{"compound": "MnAgF₆", "space_group": "R3̄", "system": "with the lattice vectors of ReAgF₆", "method": "r²SCAN", "remark": "doubtful; without LO-TO splitting", "highest zone-center phonon frequency [cm⁻¹]": 577}
{"compound": "NaIO₃", "space_group": "R3m", "method": "r2SCAN+D4", "remark": "without LO-TO splitting", "highest zone-center phonon frequency [cm⁻¹]": 756}
{"compound": "Ag₂HgBr₂I₂", "space_group": "P1", "method": "AM05", "remark": "without LO-TO splitting", "highest zone-center phonon frequency [cm⁻¹]": 149}
{"compound": "BaNi₂Sn₂O₇", "space_group": "I4/mmm", "method": "r²SCAN", "remark": "not the ground state; without LO-TO splitting", "highest zone-center phonon frequency [cm⁻¹]": 729}
{"compound": "Nb2MoZn", "space_group": "P4/mmm", "system": "-1.5% uniaxial strain along [110]", "method": "HSE", "remark": "without LO-TO splitting", "highest zone-center phonon frequency [cm⁻¹]": 259}
{"compound": "TaNb₂Cr₂Mo", "space_group": "Cmmm", "method": "HSE", "remark": "without LO-TO splitting", "highest zone-center phonon frequency [cm⁻¹]": 277}
{"compound": "SrScGa", "space_group": "P4/nmm", "method": "PET-OMAD-S (machine-learned potential)", "remark": "without LO-TO splitting", "highest zone-center phonon frequency [cm⁻¹]": 202}
{"compound": "L12 NiPt₃", "method": "GGA-PBEsol", "remark": "without LO-TO splitting", "highest zone-center phonon frequency [cm⁻¹]": 213}
{"compound": "WCu₂", "space_group": "I4/mmm", "method": "GGA-PBEsol", "remark": "without LO-TO splitting", "highest zone-center phonon frequency [cm⁻¹]": 241}
{"compound": "InTl₂", "space_group": "I4/mmm", "method": "GGA-PBEsol", "remark": "without LO-TO splitting", "highest zone-center phonon frequency [cm⁻¹]": 86}
{"compound": "La₂CSe", "space_group": "P6₃/mmc", "method": "HSE", "remark": "without LO-TO splitting", "highest zone-center phonon frequency [cm⁻¹]": 473}
{"compound": "BeZnS₂", "space_group": "I4̄2d", "method": "GGA-PBEsol", "remark": "without LO-TO splitting", "highest zone-center phonon frequency [cm⁻¹]": 569}
{"compound": "CuGeNS", "space_group": "P63mc", "method": "BEEF-vdW", "remark": "without LO-TO splitting", "highest zone-center phonon frequency [cm⁻¹]": 1003}
{"compound": "Ga₆Si₅", "space_group": "R3̄c", "method": "PET-MAD-S 1.6 (machine-learned potential)", "remark": "without LO-TO splitting", "highest zone-center phonon frequency [cm⁻¹]": 429}
{"compound": "AlNbO4", "space_group": "Pnc2", "system": "+2.4% uniaxial strain along [100]", "method": "HSE", "remark": "without LO-TO splitting", "highest zone-center phonon frequency [cm⁻¹]": 889}
{"compound": "MoTaS₂Se₂", "space_group": "P6̄m2", "method": "rVV10", "remark": "without LO-TO splitting", "highest zone-center phonon frequency [cm⁻¹]": 377}